First-principles data

formula & symmetry & functional & result \\
\hline
Cs₂KInCl₆ & Fm3̄m & HSE06 hybrid DFT & calculated E_g^dir 5.18 eV \\
YbBeSn & P6₃mc & r2SCAN meta-GGA & ΔE_f -0.40 eV atom⁻¹ \\
La₂Rh₇ & R3̄m & r2SCAN meta-GGA & elastic shear modulus 55 GPa; Young's modulus E 150 GPa \\
Li₁₀Ni₂₇Sn₃O₄₀ & P1 & r2SCAN+U & mass density 6.00 g/cm^3; decomposition energy ΔE_d (compound minus competing phases) 30 meV per atom \\